formula & symmetry & theory & surface formation energy [J m⁻²] \\
\hline
Sn2NaSe3(131) & #12 & r²SCAN+rVV10 & 0.3 \\